r2SCAN meta-GGA predicts that a self-localized electron in monoclinic Lu2O4 (C2/m) has a trapping energy of 2.67 eV, a level below conduction band of 4.18 eV, a distortion energy of 1.51 eV and a hopping barrier of 0.88 eV.
r2SCAN+rVV10 gives rhombohedral AuYTe2 (R3m) an exfoliation energy of 17.8 meV/Å², an exfoliation energy of 79 meV/atom, a layer step in vacuum level of 0.12 eV and a layer thickness between outermost nuclei of 3.89 Å.
r2SCAN with HSE06 band edges gives the Ti_i defect in tetragonal TiHfO4 (I41/a) (remark: further charges may be stable) a zero phonon line (hole capture at charge +3) of 3.19 eV, a relaxation energy (hole capture at charge +3) of 0.79 eV, a mean phonon energy (hole capture at charge +3) of 79 meV, a classical barrier to nonradiative capture (hole capture at charge +3) of 1.83 eV, an emission peak if radiative (hole capture at charge +3) of 2.40 eV and an emission width at 300 K (hole capture at charge +3) of 0.61 eV.
r2SCAN with HSE06 band edges predicts that N on O's site in Sr2CaWO6 (P21/c) (site 4e at 0.27 0.73 0.45, in the growth that favours it most) (remark: further charges may be stable) has a formation energy with Fermi level in mid gap of 1.87 eV.
r2SCAN with HSE06 band edges gives the H_i defect in tetragonal AlCuCl4 (P-42c) a unpaired electrons (charge +1) of 0.00, a unpaired electrons (charge 0) of 1 and a unpaired electrons (charge -1) of 0.00.
r2SCAN with HSE06 band edges predicts that the F_S defect in rhombohedral HgMg4S5 (R3m) (3a site at x = 0, y = 0, z = 0.95, growth conditions giving the lowest defect formation energy) (remark: further charges may be stable) has a formation energy with Fermi level in mid gap of 1.46 eV.
r2SCAN with HSE06 band edges predicts that the La_Sr defect in orthorhombic SnSr2 (Pnma) (Wyckoff 4c, x = 0.15, y = 0.25, z = 0.57, in the chemical potential limit that most favors the defect) has a formation energy with Fermi level in mid gap of -0.08 eV.
r2SCAN with HSE06 band edges gives the O_As defect in hexagonal Ba3BO3As (P63/mmc) a zero phonon line (hole capture at charge 0) of 1.27 eV, a relaxation energy (hole capture at charge 0) of 0.72 eV, a mean phonon energy (hole capture at charge 0) of 29 meV, a lower bound on the Huang Rhys factor (hole capture at charge 0) of 24.6, a classical barrier to nonradiative capture (hole capture at charge 0) of 0.10 eV and an emission peak if radiative (hole capture at charge 0) of 0.55 eV.
r2SCAN meta-GGA predicts that a dilute Ir solute in NaLuPd6O8 (Pm-3) (remark: it replaces Pd; with a chemical potential of -0.17 eV for the replaced atom) has a heat of solution from its element of 0.57 eV.
r2SCAN meta-GGA gives the 4M-YSeF(1 0 0) surface (terminated by F over Y) an empty surface states below conduction bottom of 0.12 eV and a tensile surface stress averaged over directions of -0.4 N/m.
r2SCAN meta-GGA gives the trigonal RuInBa2O6(10-10) surface (P-3m1) (terminated by BaO (out of Ba2InRuO) over 2 O, BaInRu (out of Ba2InRuO) and O) a surface energy of 1.10 J/m².
HSE06 hybrid DFT gives the hexagonal Ga4BaO7(0001) surface (P63/m) (terminated by Ga over 3 O, from the bulk band edges) an ionization energy of 7.77 eV.
HSE06 hybrid DFT predicts that Sb on Ge's site next to Si on Ge's site in rutile GeO2 (P42/mnm) has a binding energy (positive if they attract) (Fermi level at the valence band's top) of 0.08 eV, a binding energy (positive if they attract) (Fermi level at mid-gap) of 0.08 eV, a binding energy (positive if they attract) (Fermi level at the conduction band's bottom) of 0.08 eV and a binding energy (positive if they attract) (between neutral defects) of 0.08 eV.
r2SCAN with HSE06 band edges predicts that the Cl_O defect in monoclinic Ta2O5 (Cm) (Wyck. 2a, frac. coords. 0.59 0 0.37) (remark: further charges may be stable) has an emission width at 300 K (hole capture at charge 0) of 0.64 eV.
HSE06 hybrid DFT predicts that the Ca_i defect in olivine-type Ca2SiSe4 (remark: further charges may be stable) has a transition level above valence band (+2/0) of 2.56 eV and a transition level below conduction band (+2/0) of 0.90 eV.
r2SCAN meta-GGA predicts that the tetragonal GaMnFe2(1 0 1) surface (I4/mmm) (terminated by Mn over Fe and, on the other side, terminated by Fe over Ga) has a mean surface energy of 2.01 J/m² and a mean tensile surface stress averaged over directions of 1.9 N/m.
r2SCAN with HSE06 band edges predicts that the F_O defect in monoclinic NbGaO4 (C2/m) (4i site at (0.14, 0, 0.02)) (remark: further charges may be stable) has a zero phonon line (hole capture at charge 0) of 4.09 eV, a relaxation energy (hole capture at charge 0) of 0.72 eV, a mean phonon energy (hole capture at charge 0) of 91 meV, a lower bound on the Huang Rhys factor (hole capture at charge 0) of 7.9, a classical barrier to nonradiative capture (hole capture at charge 0) of 3.98 eV and an emission peak if radiative (hole capture at charge 0) of 3.38 eV.
r2SCAN with HSE06 band edges predicts that La on Ca's site in Ba2CaUO6 (C2/m) (remark: further charges may be stable) has a zero phonon line (hole capture at charge 0) of 3.06 eV, a relaxation energy (hole capture at charge 0) of 0.31 eV, an emission peak if radiative (hole capture at charge 0) of 2.76 eV and an emission width at 300 K (hole capture at charge 0) of 0.30 eV.
r2SCAN meta-GGA gives orthorhombic Sc5AsSe4 (Immm) a nearest neighbours (Sc–As) of 2.67 Å and a nearest neighbours (Sc–Se) of 2.73 Å.
r2SCAN+rVV10 with HSE06 band edges gives the Sn_In defect in tetragonal AlInMgTe4 (I-4) (defect formation energy minimized over growth conditions) a formation energy with Fermi level in mid gap of 0.62 eV.
r2SCAN+U predicts that the monoclinic VBa2O4(0 0 1) surface (P21/c) (terminated by Ba over O, from the bulk band edges) (remark: The ionisation energy lies outside the usual range, so it may be wrong) has an ionization energy of 1.53 eV.
r2SCAN meta-GGA gives the (011) surface of V6CrMn (Amm2) (ending in VMn over VCr and, on the other side, ending in 2 V over 2 V and VCr) a mean surface energy of 2.68 J/m² and a mean tensile surface stress averaged over directions of 0.4 N/m.
r2SCAN meta-GGA predicts that the tetragonal In5NiCa(1 0 0) surface (P4/mmm) (terminated by 3 In over CaNiIn2) has a work function of 4.28 eV.
HSE06 hybrid DFT gives the H_i–Ga_Al complex in AlN a binding energy (positive if they attract) (Ga_Al(0) + H_i(+1) → Ga_Al–H_i(+1)) of 0.00 eV and a binding energy (positive if they attract) (Ga_Al(0) + H_i(-1) → Ga_Al–H_i(-1)) of 0.04 eV.
HSE06 hybrid DFT gives the tetragonal Al2GeSe(1 1 0) surface (I-42d) (terminated by Al2GeSe over Al2GeSe, from the bulk band edges) an electron affinity of 3.65 eV.
r2SCAN meta-GGA gives the H_i–F_O complex in α-Al2O3 (R-3c) (remark: a lower state of F_O–H_i(+3) may be missing) a transition level above valence band (+3/+2) of -0.51 eV.
r2SCAN with HSE06 band edges gives Cr on Zn's site in LiNbO3-type ZnGeO3 (R3c) (remark: further charges may be stable) an emission width at 300 K (electron capture at charge +2) of 0.66 eV.
r2SCAN meta-GGA predicts that the tetragonal Al3Zr5(1 1 0) surface (I4/mcm) (terminated by Zr2Al2 over 2 Zr) has a work function of 4.13 eV. Experimentally, Al3Zr5 (phase not stated) has a work function of 3 eV (1550 K, approximate).
r2SCAN with HSE06 band edges predicts that the Cl_O defect in kyanite (Al2SiO5) (P-1) (2i site at (0.32, 0.12, 0.32)) (remark: further charges may be stable) has a transition level above valence band (+1/-1) of 6.97 eV and a transition level below conduction band (+1/-1) of 0.73 eV.
r2SCAN with HSE06 band edges predicts that the F_O defect in triclinic VAlO4 (P-1) (2i site, fractional coordinates 0.25, 0.8, 0.53, growth regime where this defect forms most readily) (remark: further charges may be stable) has a formation energy with Fermi level in mid gap of 0.46 eV.
r2SCAN with HSE06 band edges gives the La_i defect in rhombohedral LaOF (remark: further charges may be stable) a unpaired electrons (charge +3) of 0.00 and a unpaired electrons (charge +2) of 1.
r2SCAN meta-GGA predicts that the monoclinic YAgC2O6(0 0 1) surface (C2/c) (terminated by O over O and CO, from the bulk band edges) has an ionization energy of 7.12 eV.